First-principles data

[HSE06] GaRhSr (space group No. 129): V/N = 24 A^3/atom
[HSE06+D3] CuBO2 (space group C2/c): computed energy gap = 3.7 eV
[r2SCAN] RbCdBiF6 (space group P312): lowest q = 0 optical phonon frequency ν_opt (minus sign if imaginary) = -51.06 cm^-1, average high-frequency dielectric constant = 2.204, directionally averaged long-wavelength refractive index = 1.485, signed birefringence (n_ε − n_ω) = -0.107
[r2SCAN+rVV10] NiCuIn4 (space group P4/mmm): density of electronic states g(E) within roughly 0.2 eV on either side of the Fermi level = 0.333 states/eV per atom
[PBEsol] CaPdSb2O6 (space group R3): mass per unit volume = 5.692 g/cc, average nearest-neighbour interatomic distance = 2.044 Å, unit-cell edge length a = 5.792 Å, lattice constant c = 14.64 Å, ⟨d_NN⟩ (Sb site, 6-fold coordination) = 2.393 Å
[HSE06] Nb7Ta2 (space group No. 12), +2% biaxial strain in the (100) plane (remark: doubtful): total energy per atom referenced to zero strain = 3.242 meV/atom
[r2SCAN] CdTe, +2.25% shear strain between [110] and [001]: total energy per atom referenced to zero strain = 1.106 meV/atom, shear component of the stress tensor = 0.449 GPa
[SevenNet-l3i5 (machine-learned potential)] La2O6SrZr (space group No. 146): bulk modulus K = 101 GPa
[LDA] In2STe (space group No. 31): aggregate shear-wave velocity V_S = 1.759 km/s, θ_D from the mean sound velocity = 194.4 K
[PBEsol+DMFT] AlLi2O4Rh (space group No. 10): computed energy gap = 2.5 eV
[PET-OMat-S (machine-learned potential)] Ga4Se5Te (space group No. 1): aggregate shear-wave velocity V_S = 1.963 km/s, θ_D from the mean sound velocity = 214.8 K
[PBEsol] Cu5AuGa2 (space group I4/mmm): V/N = 13 A^3/atom